When NaVF6 (Fm-3m) (element: K) is calculated with r2SCAN+U, the mean voltage of filling it with K is 4.68 V.
When K2Fe2Cr3O9 (P-3m1) (element: K) is calculated with r2SCAN+U, the mean voltage of filling it with K is 1.86 V.